[DFT-LDA] tetragonal ordered AgIn0.5Al0.5Te2 in #82, Ga_In, substitution level 1/5: calculated largest gap near EF = 0.481 eV, calculated E_LUMO − E_HOMO = 0.481 eV
[PET-OMat-S (machine-learned potential)] Y2PTe in P63/mmc, Dy substituting for Y, 1 in 16: substitution energy E_sub = 0.05 eV
[DFT-LDA] rhombohedral ordered Sn0.5Ge0.5 in #160, Ge_i (q = 0), supercell size: 32 atoms: average DOS within approximately ±0.4 eV of the Fermi level = 0.185 states/eV per atom
[HISS] orthorhombic SrS3 in #41, (100) surface, film thickness 16.9 Å (remark: doubtful: it includes the strain energy of another functional's geometry): E_surf = 0.30 J/m2
[r2SCAN meta-GGA] triclinic WCuO4, Ta_W, substitution level 1/4 (remark: not the ground state; doubtful: two programs disagree under PBEsol): total spin moment ms of the cell = 3.048 μ_B
[PET-OMat-S (machine-learned potential)] orthorhombic Ta2Si in #62, Ti_Ta (10-fold site), substitution level 1/16: substitution energy E_sub = -0.35 eV
[DFT (PBEsol)] ZrMnIrGe in F-43m: mh* (harmonic average over directions) = 0.245 m₀
[r2SCAN meta-GGA] tetragonal AgNi6Ir in #123: calculated energy gap = 0.00 eV
[r2SCAN meta-GGA] trigonal HgCdBeS3 in #156, v_Hg (q = 0), supercell size: 24 atoms: calculated largest gap near EF = 1.579 eV, calculated E_LUMO − E_HOMO = 0.000 eV
[N12] CuAu-ordered InCuS2, Ir_In, substitution level 1/8 (remark: doubtful: it includes the strain energy of another functional's geometry): substitution energy E_sub = 2.83 eV
[DFT (PBEsol)] trigonal Fe2YBa3O9 in #164, v_Ba (q = 0) (site 1 of 2), pure-element reservoirs, 30-atom supercell: formation energy = 7.99 eV
[WC] orthorhombic Al5InP6 in #21, v_Al (q = 0) (site 2 of 3), pure-element reservoirs, 24-atom supercell (remark: doubtful: it includes the strain energy of another functional's geometry): formation energy = 4.06 eV